Calculated properties

When TiCo6Ge6 (P6/mmm) is calculated with DFT-r2SCAN, the mismatch between the filled Co d states and palladium's is 0.46 eV.